{"compound": "gaseous VBr4", "system": "name: vanadium tetrabromide", "method": "ωB97M-V//ωB97X-D3(BJ)", "remark": "not checked against measurements; unsure, as CCSD(T) disagrees", "EA_vert [eV]": 3.92, "adiabatic electron affinity Eea [eV]": 4.38, "anion vertical detachment energy [eV]": 4.72}
{"compound": "gaseous CoH(CO)", "system": "name: carbonylhydridocobalt", "method": "ωB97M-V//ωB97X-D3(BJ)", "remark": "not checked against measurements; spin-contaminated", "EA_vert [eV]": 0.74}
{"compound": "gaseous VI", "system": "name: vanadium monoiodide", "method": "B2GP-PLYP-D3(BJ)//ωB97X-D3(BJ)", "remark": "not checked against measurements; probably a little low, as the bonds to iodine come out too short", "EA_vert [eV]": 1.15}
{"compound": "gaseous RhOBr", "system": "name: bromooxorhodium", "method": "CCSD(T)//ωB97X-D3(BJ)", "remark": "not checked against measurements; spin-contaminated", "EA_vert [eV]": 2.51}
{"compound": "gaseous Mo(EtCp)(CO)", "system": "name: carbonyl(ethylcyclopentadienyl)molybdenum", "method": "r2SCAN-D4//ωB97X-D3(BJ)", "remark": "not checked against measurements", "EA_vert [eV]": 0.74}
{"compound": "gaseous IrF2Cl2", "system": "name: dichlorodifluoroiridium", "method": "r2SCAN-D4//ωB97X-D3(BJ)", "remark": "not checked against measurements", "EA_vert [eV]": 3.86, "adiabatic electron affinity Eea [eV]": 4.04, "anion vertical detachment energy [eV]": 4.19}
{"compound": "gaseous Mo(NtBu)2H", "system": "name: bis(tert-butylimido)hydridomolybdenum", "method": "B2GP-PLYP-D3(BJ)//ωB97X-D3(BJ)", "remark": "not checked against measurements; lacks the spin-orbit correction", "EA_vert [eV]": 0.62}
{"compound": "gaseous MnCp2", "system": "name: bis(cyclopentadienyl)manganese", "method": "r2SCAN-D4//ωB97X-D3(BJ)", "remark": "not checked against measurements; a ground state's spin is unsure", "EA_vert [eV]": 0.40}